We ran DFT-LDA on a neutral vacant Pd site (Va(Pd)) (site 3 of 3) in monoclinic Mg6Pd5Sn [C2/m] (periodic cell with 24 atoms) and found that its DOS near E_F (about ±0.4 eV) is 0.346 states/eV per atom.
We ran rev-vdW-DF2 on ZrRu2Sn [Fm-3m] and found that its DOS near E_F (about ±0.4 eV) is 0.218 states/eV per atom.
We ran HSE12 on neutral antisite Au on the Ni sublattice (Au(Ni)) in tetragonal AuGaNi2 [P4/mmm] (periodic cell with 32 atoms) and found that its DOS near E_F (about ±0.4 eV) is 0.133 states/eV per atom.
We ran optB88-vdW on a neutral vacant Ge site (Va(Ge)) in hexagonal Al3Ge2PtY3 [P-62m] (periodic cell with 27 atoms) and found that its DOS near E_F (about ±0.4 eV) is 0.404 states/eV per atom.
When the neutral In self-interstitial (In(i)) in trigonal Co2In3 [P-3m1] (periodic cell with 30 atoms) is calculated with DFT (PBEsol), the DOS near E_F (about ±0.4 eV) is 0.938 states/eV per atom and the largest on-site spin moment is 0.000 Bohr magnetons.
We ran optB88-vdW on B2 RuAl [Pm-3m] and found that its DOS near E_F (about ±0.4 eV) is 0.765 states/eV per atom.
When trigonal Hf4S8Te2Zr [P3m1] is calculated with SCAN+rVV10, the DOS near E_F (about ±0.4 eV) is 0.218 states/eV per atom.
We ran MGGAC on a neutral vacant Pd site (Va(Pd)) (6-fold site) in monoclinic Ca2Pd3Sb2 [C2/m] (periodic cell with 28 atoms) and found that its DOS near E_F (about ±0.4 eV) is 0.402 states/eV per atom.
When monoclinic F6InPt [C2/m] is calculated with rVV10, the DOS near E_F (about ±0.4 eV) is 0.340 states/eV per atom.
When Al substituting for Ga (Al(Ga)) (4-fold site) in orthorhombic Ga3Ni4SnSr2 [C222] (on 1 of 9 sublattice sites) is calculated with WC, the DOS near E_F (about ±0.4 eV) is 0.597 states/eV per atom.
We ran DFT (PBEsol) on Ni substituting for Al (Ni(Al)) (4-fold site) in monoclinic Al2La2Pd [C2/m] (on 1 of 12 sublattice sites) and found that its DOS near E_F (about ±0.4 eV) is 0.770 states/eV per atom.
We ran DFT (PBEsol) on Y substituting for Pt (Y(Pt)) in L10 CoPt (on 1 of 16 sublattice sites) and found that its DOS near E_F (about ±0.4 eV) is 1.181 states/eV per atom, its near-E_F spin polarization is -57.58 %, its net magnetic moment of the simulation cell (spin only) is 33.76 Bohr magnetons and its largest on-site spin moment is 1.849 Bohr magnetons.